Computed values

germanium-I, defect pair of substitutional sulfur and substitutional aluminum, at the measured lattice, charge +1, atom: Ge with 3 Ge at 2.43 to 2.46 Å and 1 Al at 2.45 Å, 2.5 Å from the defect by r2SCAN ΔSCF (remark: such values missed their lab check; one k-point can split like atoms by about 0.3 eV) -> core-level Ge 2p binding-energy shift (relative to the perfect crystal) -0.18 eV, initial-state part of the Ge 2p shift (relative to the perfect crystal) -0.17 eV, final-state (screening) part of the Ge 2p shift (relative to the perfect crystal) -0.01 eV
wurtzite aluminum nitride (space group P6$_3$mc), defect pair of scandium at the aluminum position and germanium at the aluminum position, charge +1, atom: Ge with 4 N at 1.85 to 1.89 Å, part of the defect by HSE06 ΔSCF on r2SCAN geometries (remark: such values missed their lab check) -> core-level Ge 2p binding-energy shift (relative to Ge on Al's site at charge +1) -0.06 eV
4H-silicon carbide, defect pair of a vacant carbon site and germanium at the silicon position, 4H polytype, charge 0, on the C site with 4 Si at 1.89 Å and the Si site with 4 C at 1.89 to 1.90 Å, atom: Ge with 3 C at 1.96 to 2.10 Å, part of the defect by r2SCAN ΔSCF (remark: such values missed their lab check) -> core-level Ge 2p binding-energy shift (relative to Ge on Si's site at charge 0) -0.47 eV, initial-state part of the Ge 2p shift (relative to Ge on Si's site at charge 0) -0.11 eV, final-state (screening) part of the Ge 2p shift (relative to Ge on Si's site at charge 0) -0.36 eV
Ge(001)–Al$_2$O$_3$ interface, Ge atom (bonded to 1 N at 1.92 Å and 3 Ge at 2.44 to 2.54 Å; bonded to the added N; 1.9 Å into the Ge from the interface) at a Ge dangling bond (backed by three Ge) with N in place of the Ge (charge -1; spin moment 1 μB; 1.1 Å into the Ge from the interface) in a stack by HSE06 ΔSCF (remark: atoms' shifts narrowly missed their lab check; one small model of the interface; the mean of any spin-split line) -> core-level Ge 2p binding-energy shift (relative to the mean line inside the Ge without the defect) -0.23 eV